Computed values

[HSEsol] SiS2, In substituting for Si in a sheet, 1 in 8: calculated largest gap near EF = 3.667 eV, calculated HOMO-LUMO gap = 0.361 eV, total spin moment per cell = 1 Bohr magnetons, largest local spin magnetic moment μ_spin = 0.362 Bohr magnetons
[PBE] AgAlSSe in Cc, point defect Si_Al, doped with 25% silicon: calculated largest gap near EF = 0.917 eV, calculated HOMO-LUMO gap = 0.000 eV
[HSE06@PBE] disodium carbonate (Na₂CO₃) in C2/m: calculated largest gap near EF = 5.912 eV, calculated HOMO-LUMO gap = 5.912 eV
[vdW-DF-cx] YGe₂NbO₈ in I-4: calculated largest gap near EF = 2.801 eV, calculated HOMO-LUMO gap = 2.801 eV